formula, symmetry, system, theory, remark, result
aqueous [Sb(C4H4O6)(OH)4]⁻ ion, -, "octahedral, singlet, ligand bound by 1 alcohol O and 1 carboxyl O, protonated at alcohol O and carboxyl O; ligand, in any protonation state: L-tartrate", ωB97M-V/SMD//B3LYP-D4 with no outer waters, -, highest occupied MO energy -10.080 eV; ε_LUMO (orbital may be diffuse) 0.315 eV; Gibbs energy of solvation in a continuum solvent -281.1 kJ mol⁻¹; dipole moment μ about the centre of mass 9.02 D
monoclinic HfO2, P21/c, "Nb on Hf's site, charge 0, spin 1/2, about C1 symmetry, nucleus: Hf with 7 O at 2.04 to 2.24 Å, 3.41 Å from the atom with the most spin", DD-PBE0 on HSE06 geometries, -, N↑ − N↓ in the atom's Voronoi cell 0.006 electrons
insertion MoCl4(g) + SiHCl(g) → Mo(SiHCl2)Cl3(g), -, -, CCSD(T)//ωB97X-D3(BJ), the same calculation in ωB97M-V missed its lab check on transition metals' reaction enthalpies, ΔH_rxn at 298 K -209.9 kJ mol⁻¹
the aqueous cleavage of the Ge-O bond of Ge(OH)3-OSiH3 (a cluster model of SiGe's oxide) by HF, -, "1 further explicit water, etchant at 1 mol/L, associative path", PBE0-D3(BJ)/SMD//B3LYP-D4, this method missed its lab check, activation free energy at 25 °C (largest rise from the reactants or any earlier minimum) 48.4 kJ mol⁻¹; lg(k/s⁻¹) per bond from Eyring theory at 25 °C and c(etchant) = 1 mol/L 4.3
Si–Si bond rupture in aqueous medium with OH⁻ as the etching species (silicon represented by the cluster Si(SiH3)F2–SiH3), -, "1 M etchant, no further explicit water, associative path", DLPNO-CCSD(T)/CBS//B3LYP-D4 plus ωB97M-V/SMD solvation, this method missed its lab check; the change with temperature is unreliable; with so few waters the barrier may be far off, lg(k/s⁻¹) per bond from Eyring theory at 80 °C and c(etchant) = 1 mol/L 8.1
oxygen vacancy near the a-HfO2/a-InGaZnO4 interface, -, "5.6 Å into the amorphous HfO2 from interface 2, total charge +2, reaction: H in the O vacancy + H on a nearby anion → the vacancy + H2", r2SCAN, "one path at one site in one model; the H2 is bound to the site; the end is hardly a minimum; only one step of a longer route, starting from an intermediate; only H's modes are counted, with one too many at the saddle; not checked against measurements", "ZPE correction to the forward barrier (H) -0.076 eV; ZPE(TS) − ZPE(initial state), D isotope -0.053 eV; zero-point energy correction to the reverse barrier for hydrogen -0.026 eV; ΔZPE of the reverse barrier with deuterium -0.019 eV; ΔE_ZPE (reaction, H) -0.049 eV; ΔE_ZPE (reaction, D) -0.035 eV"
Ge_Ti-doped cubic SrTiO3 (Pm-3m) at 12.5% Ti-site occupancy (2.1×10^21 cm^-3), -, "periodic array of neutral dopants, at the undoped r2SCAN lattice, site symmetry m-3m", r2SCAN, not checked against measurements, mean nearest-neighbour distance of germanium 1.918 Å; displacement Δr of Ge relative to the host lattice site 0.00 Å; ⟨d_NN⟩ of the replaced atom in the pure host 1.953 Å
tetragonal zinc orthostannate (Zn2SnO4), P4122, "oxygen-site fluorine, 8d site bonded to 3 Zn and 1 Sn atoms, mean bond distance 2.04 Å, synthesis conditions minimizing the defect formation energy, μ_F = μ_F(element) + (-3.66 eV), μ_O = μ_O(element) + (-2.81 eV)", r²SCAN with HSE06 band edges + a hydrogenic model with r²SCAN's band mass, not checked against measurements, ΔE_f(q = 0) with the Fermi energy at the VBM 0.66 eV
a-InZnO (In:Zn = 2:1), -, "In atom (neighbours O at 2.12, 2.13, 2.20, 2.22, 2.25 and 2.42 Å; nearest metal In at 3.25 Å), quenched structure 8, no defects", HSE06 ΔSCF on r²SCAN geometries, not checked against measurements; a learned potential made the glass, In 3d binding energy relative to the average for indium in the defect-free film 0.07 eV
initially bare (110)-oriented GaAs after a surface uptake of 8.9 × 10¹⁴ HCl/cm², -, "removal of one surface atom as AsCl3(g), 1.35 nm² slab cell", HSE06//r²SCAN+rVV10, "not checked against measurements; a rebuilt layer, which a real surface needn't reach; an upper bound", "E_removal (easiest site found, any ligands from the surface) 4.78 eV"
solid Cr(C11H14)(CO)3 (C11H14 has SMILES CC1Cc2ccccc2C1C), -, "crystal type: molecular, space group: P212121, formula units per primitive cell: 4", rev-vdW-DF2, "this method missed its lab check on differences between like compounds; melting and decomposition are ignored; this method overstates metal-organics' vapor pressures, on average over tenfold; this functional's sublimation energies depend on the pseudopotentials", log10 of the vapor pressure in Pa at 25 °C -2.0; log10 of the vapor pressure in Pa at 50 °C -0.5; log10 of the vapor pressure in Pa at 100 °C 1.8; log10 of the vapor pressure in Pa at 150 °C 3.5; T_sub at a vapor pressure of 1 Torr 382 K
reaction Al(MeCp)(CH3)* → Al(MeCp)* + CH3* on Al-terminated D023-ZrAl3(110), -, -, rev-vdW-DF2, -, "d_TS(Al-C), breaking bond 2.41 Å; magnitude of the TS imaginary frequency with the slab atoms held fixed 46 1/cm; Q_ads^TS (Bader, net) -0.78 e; zero-point energy correction to the forward activation energy -0.01 eV"
a-GaZnO (Ga:Zn = 5:1), -, "O atom (of a hydroxyl; neighbours Zn at 1.98 Å (which has 5 O), Ga at 2.11 Å (5 O), Ga at 2.18 Å (5 O); H at 0.969 Å; 0.97 Å from the defect) at interstitial H (charge +1; as a hydroxyl; nearest metals Ga at 2.4 Å, Zn at 2.4 Å, Ga at 2.6 Å, Ga at 3.1 Å and Ga at 3.2 Å), spectral broadening 1 eV, measured ZnO peak used as the energy calibration standard", LAK with a full core hole on r²SCAN geometries, such values missed their lab check; a learned potential made the glass, "photon energy at which the O K-edge absorption cross section first reaches 0.25 Mb 533.65 eV; O K-edge XAS centroid (528–548 eV) 539.53 eV; E_peak (O K-edge XAS, peak 1 of 2) 535.4 eV; O K-edge absorption peak energy (2nd of 2 peaks) 542.6 eV"
Si(OH)3-Si(GeH3)3 SiGe cluster model with its Si-Si bond oxidized by peroxyacetic acid in aqueous solution, -, "3 extra explicit H2O, [etchant] = 1 M, multistep oxidation pathway", r²SCAN-D4/SMD//B3LYP-D4, this method missed its lab check; the change with temperature is unreliable, lg(k/s⁻¹) per bond from Eyring theory at 80 °C and c(etchant) = 1 mol/L 1.9
hexagonal palladium silicide (Pd2Si), P-62m, "antimony diffusing by the vacancy mechanism, replacing palladium, with a palladium-site vacancy as its partner", r2SCAN, -, Bader charge of Sb in the lowest-energy configuration 0.37 e; Sb magnetic moment in the lowest-energy configuration 0 Bohr magnetons; relaxation volume in the lowest-energy state 10.0 Å3; nearest antimony-palladium separation in the lowest-energy state 2.61 Å; nearest antimony-silicon separation in the lowest-energy state 2.87 Å
HCOOH* → HCOO* + H* on Ir(111) precovered with 2.9 PF3/nm², -, slab cell with a surface area of 1.03 nm², harmonic transition-state theory on rev-vdW-DF2, this method missed its lab check on clean surfaces' barriers, log10 of the forward rate coefficient in s⁻¹ at 200 °C 10.0; log10 of the forward rate coefficient in s⁻¹ at 300 °C 10.5; log10 of the forward rate coefficient in s⁻¹ at 400 °C 10.8; log10 of the backward rate constant in site⁻¹ s⁻¹ at 300 °C and unit coverages 5.6
a-In–Ga–Zn–O with cation ratio In:Ga:Zn = 3:2:1, -, "O atom (neighbours Zn at 2.09 Å (which has 4 O), In at 2.13 Å (6 O), In at 2.15 Å (5 O), In at 2.23 Å (6 O); 3.03 Å from the defect) at interstitial H (charge -1; as H on metal; nearest metals Zn at 1.7 Å, In at 2.0 Å, Ga at 3.0 Å, In at 3.3 Å and Zn at 3.4 Å)", LAK on r²SCAN geometries, such values missed their lab check; a learned potential made the glass; usually not the lowest form at this charge; includes a lasting rearrangement of the glass, ¹⁷O QCC (C_Q) 1.53 MHz; EFG asymmetry parameter η 0.73
low-cristobalite SiO2(101) (single-silanol coverage: 4.9 nm⁻²), -, "band of the symmetric C-H stretch of CH3 bonded to Si (3 modes per cell) at the reacting site before the step O-SiMe3* + Si2Cl6 → O-Si(SiCl3)Cl2* + SiMe3Cl (earlier: SiMe3(NMe2) binds at O-H and loses NMe2 as HNMe2; SiCl3 = trichlorosilyl), 1.6 nm² per periodic cell", PBEsol, not checked against measurements, surface-normal component of the infrared intensity per cell 1.6 km/mol
clean (110) face of GaSb, -, "reaction SbH3(g) → SbH2* + H* (dissociative adsorption; SbH2 goes to the Ga atom and H to the Sb atom) at two bonded surface atoms (bare Ga and bare Sb), in-plane supercell area 1.58 nm²", transition-state theory on HSE06-D3(BJ)//r²SCAN+rVV10, r2SCAN+rVV10 missed its lab check on barriers, "base-10 logarithm of the per-site rate (s⁻¹, per free site) of barrier crossing from the gas at 1 Torr and 400 °C 2.1; base-10 logarithm of the per-site rate (s⁻¹, per free site) of barrier crossing from the gas at 1 Torr and 550 °C 2.2; base-10 logarithm of the per-site rate (s⁻¹, per free site) of barrier crossing from the gas at 1 Torr and 700 °C 2.3; common logarithm of the rate constant in s⁻¹ for the adsorbed reactant to cross the barrier at 400 °C 6.4; common logarithm of the rate constant in s⁻¹ for the adsorbed reactant to cross the barrier at 550 °C 7.6; common logarithm of the rate constant in s⁻¹ for the adsorbed reactant to cross the barrier at 700 °C 8.4"
beta-gallium oxide, -, "complex of gallium-site lithium and gallium-site tin, charge +1, spin 1, on the Ga site with 4 O at a mean 1.84 Å and the Ga site with 6 O at a mean 2.00 Å, about Cs symmetry, nucleus: Ga with 4 O at 1.82 to 1.86 Å, 3.31 Å from the atom with the most spin, mean of 2 alike", DD-PBE0 on HSE06 geometries, the isotropic part lacks core polarization, isotropic hyperfine parameter a(⁶⁹Ga) -6.79 MHz; axial hyperfine coupling constant b of ⁶⁹Ga (with A∥ = a + 2b) 0.27 MHz
CuAu-I ordered InGaAs2, P-4m2, "Pt migration by the interstitial mechanism, an ordered alloy, path: the lowest for long-range travel, charge 0", HSE06, not checked against measurements, activation energy for migration 0.66 eV
clean Mo(110), -, "surface Mo atom (bonded to 2 H and 10 Mo; 0.1 Å above the adsorbate-free surface's top heavy atom) beside reacted SiH3(NMe2) (split into C2H6NSi (on Mo) and 3 × H (on Mo)), adsorbed at an areal density of 0.89/nm²", r²SCAN on r²SCAN+rVV10 geometries, other products may be lower, "Mo Bader charge (ground state) 0.26 e; final-state Bader charge of Mo, including the core-hole charge -0.17 e"
HfZrO4, Pc, "F on O's site next to Sc on Hf's site, an ordered alloy, in its lowest form at each charge", HSE06, the supercell may bias an open shell's anisotropy; not checked against measurements, "thermodynamic transition level ε(0/-1) relative to the valence band maximum at a hydrostatic volumetric strain of -1.5% 5.533 eV; thermodynamic transition level ε(0/-1) relative to the valence band maximum at a hydrostatic volumetric strain of +1.5% 5.430 eV; thermodynamic transition level ε(0/-1) relative to the valence band maximum under +2% biaxial strain in the (001) plane 5.419 eV; thermodynamic transition level ε(0/-1) relative to the valence band maximum, uniaxial stress along [100] giving -1% strain 5.451 eV; thermodynamic transition level ε(0/-1) relative to the valence band maximum, uniaxial stress along [100] giving +1% strain 5.501 eV"
aqueous [Ce(CH4N2O)(H2O)7]³⁺, -, "dodecahedral, doublet, ligand bound by 1 carbonyl O; ligand, in any protonation state: urea", ωB97M-V/SMD//B3LYP-D4 with no outer waters, -, highest occupied MO energy -9.263 eV; ε_LUMO (orbital may be diffuse) 0.178 eV; Gibbs energy of solvation in a continuum solvent -1745.1 kJ mol⁻¹; dipole moment μ about the centre of mass 12.24 D